Calculated properties

LAK ΔSCF on r²SCAN geometries run on amorphous multicomponent oxide with In, Ga and Zn cations in a mole ratio of 2:1:1, Ga atom (neighbours O at 1.83, 1.84, 1.89, 2.02 and 2.25 Å; nearest metal Zn at 2.96 Å), no defects, quench #6 (remark: not checked against measurements; a learned potential made the glass) finished: ΔBE(Ga 2p) relative to the Ga mean in the defect-free film = -0.25 eV
ωB97M-V//ωB97X-D3(BJ) run on EI fragmentation Ir(PF₃)₂ + e⁻ → [PF₃]⁺ + Ir(PF₃) + 2e⁻ (gas phase) (remark: not checked against measurements) finished: thermochemical threshold Eth(0 K) = 12.75 eV
HISS run on regular O atom near the a-Al₂O₃/a-InGaZn₄O₇ interface, 0.1 Å into the amorphous Al2O3 from interface 1, total charge +1, reaction: O-H → H on another O, sought towards the channel's middle (remark: one path at one site in one model; not checked against measurements) finished: Ea,fwd = 0.40 eV, activation energy for the reverse reaction, Ea,r = 0.40 eV, energy of the final state relative to the initial state = 0.00 eV
HSE06 on r²SCAN geometries run on amorphous oxide of Ga and Zn in the atomic ratio 1:1, O atom (neighbours Ga at 1.84 Å (which has 3 O), Ga at 1.98 Å (5 O), Zn at 1.98 Å (4 O); 2.78 Å from the defect) at an O vacancy holding one H (charge 0; as H on metal; the missing O was bonded to 2 Ga and 1 Zn; nearest metals Ga at 1.6 Å, Ga at 2.0 Å, Zn at 2.2 Å, Ga at 3.3 Å and Ga at 3.5 Å) (remark: a learned potential made the glass; it may ionize in a larger cell; this form is never the stable one in HSE06) finished: atomic s spin population ρs in the PAW sphere = 0.009 electrons, on-site p spin magnetisation within the PAW radius = 0.057 electrons
rev-vdW-DF2//r²SCAN+rVV10 run on bare Cu(111), reaction Hf(NEtMe)4 → C12H31HfN4* + H* (by C-H scission; Hf(NEtMe)4 = tetrakis(ethylmethylamido)hafnium) at a full inhibitor layer of pyridine (bound by pyridine → C5H4N* + ½ H2; 4.7 per nm²), 1.48 nm² cell (remark: not checked against measurements; the inhibitors move aside, over an unknown barrier) finished: E(adsorbed products) − E(separated reactants) = 1.85 eV
r²SCAN (VASP) run on germanium in P6₃/mmc, S_Ge at the (0001) I3 (T2) stacking fault, q = 0, with respect to the same defect in the bulk (remark: not checked against measurements; a lower structure may be missing) finished: segregation energy in a hexagonally stacked layer 1.2 Å from the fault centre = 0.015 eV, segregation energy in a cubic-stacked layer 2.1 Å from the fault centre = 0.050 eV, segregation energy in a cubic-stacked layer 4.5 Å from the fault centre = 0.073 eV, segregation energy in a hexagonally stacked layer 5.3 Å from the fault centre = 0.027 eV, segregation energy in a hexagonally stacked layer 11.1 Å from the fault centre = 0.001 eV
rev-vdW-DF2 run on elementary step SiICH₃* + * → CH₃* + SiI* on Si-terminated Mo₃Si(110) (remark: not checked against measurements) finished: reaction energy with each species adsorbed separately = 0.37 eV
DD-PBE0 on HSE06 geometries run on elemental silicon-I, Scᵢ defect, charge +1, spin 1, about C3v symmetry, nucleus: Si with 4 Si at 2.35 to 2.36 Å, 4.53 Å from the atom with the most spin, mean of 6 alike (remark: the ground state is unsure) finished: net spin within the atom's Voronoi cell = 0.012 electrons
ωB97M-V//ωB97X-D3(BJ) run on gaseous hmds, name: bis(trimethylsilyl)aminyl radical finished: contribution of nitrogen 2p atomic orbitals to the molecular orbital that loses an electron on vertical ionization = 69 %, contribution of carbon 2p atomic orbitals to the molecular orbital that loses an electron on vertical ionization = 21 %, root-mean-square radius of the orbital emptied on vertical ionisation = 1.8 Å
ωB97M-V//ωB97X-D3(BJ) run on electron-impact dissociative attachment of ClNO₂ gas forming ClNO and O⁻ (remark: not checked against measurements) finished: thermochemical threshold Eth(0 K) = 1.55 eV
r²SCAN+rVV10 run on non-crystalline SiO₂ with 1 mol of OH per 6 mol of Si (simulation cell Si₃₆O₇₅H₆), reaction Si-OH + H2 → Si-H + H2O of one molecule with one Si-OH bond, at one 1.6 Å bond picked for a low product, with the attacked Si bonded to 4 O, and the leaving O to 1 H and 1 Si at an angle of 118° to the bond, with the molecule beside it, before it reacts (remark: the glass is a bond-switching model) finished: leaving-group distance d(Si–O_lg) at the attacked Si = 1.60 Å, distance of the molecule's attacking hydrogen atom from the attacked silicon atom = 4.78 Å, H–H separation between the attacking and transferring atoms of the molecule = 0.75 Å, O(leaving)–H(transferred) distance = 5.43 Å
LAK run on LuCd₃ in Cmcm, r2SCAN cell and atomic positions, with b > a > c finished: ballistic-limit conductance per cross-sectional area, current crossing the (001) plane = 0.577 ×10¹⁵ S/m², ballistic-limit conductance per cross-sectional area, current crossing the (100) plane = 0.383 ×10¹⁵ S/m², ballistic-limit conductance per cross-sectional area, current crossing the (010) plane = 0.445 ×10¹⁵ S/m², ballistic-limit conductance per cross-sectional area, current crossing the (110) plane = 0.394 ×10¹⁵ S/m², ballistic-limit conductance per cross-sectional area, current crossing the (101) plane = 0.537 ×10¹⁵ S/m², ballistic-limit conductance per cross-sectional area, current crossing the (011) plane = 0.566 ×10¹⁵ S/m²
r²SCAN on r²SCAN+rVV10 geometries run on 2H-WS2 (P63/mmc) with Nb on 3.12% of the W sites (5.7×10²⁰ cm⁻³), bulk layered crystal, periodic array of neutral dopants, at the undoped r2SCAN+rVV10 lattice, no spin-orbit coupling (remark: the same calculation in HSE06 missed its lab check) finished: optical effective mass along c of the undoped host in the rigid-band approximation at the same hole concentration = 0.928 m_0, optical effective mass perpendicular to the c axis of the undoped host in the rigid-band approximation at the same hole concentration = 0.704 m_0
r²SCAN run on gallium monoarsenide in F4̄3m, substitutional Ga on the As site at the As-core 30° Shockley partial, Burgers vector 1/6⟨112⟩, line along ⟨110⟩, glide plane (111), core structure: glide set, with its core atoms paired along the line, one defect per 16.0 Å of line (remark: this method missed its lab check in Si; includes the potential of a charged line, which depends on the cell) finished: defect–dislocation interaction energy at defect charge q = -1, with attraction counted as positive = 1.21 eV, defect–dislocation interaction energy at defect charge q = -2, with attraction counted as positive = 1.21 eV
r²SCAN + T-matrix and Boltzmann transport run on zinc blende GeSi, P_Si defect, modeled as ordered, q = +1 defects at 1E20/cm³, no phonon scattering by electrons or holes (remark: this method missed its lab check on dopants that give free carriers; the real, disordered material conducts heat much less well) finished: lattice thermal conductivity at room temperature with defect scattering from the mass difference only = 127 W/mK, κL (300 K, defect IFC perturbation only) = 117 W/mK
CCSD(T)//ωB97X-D3(BJ) run on appearance of Cl⁺ from gaseous IrCl(CO) under electron impact (co-products: Ir(CO) + 2 e⁻) (remark: not checked against measurements) finished: thermochemical threshold Eth(0 K) = 16.19 eV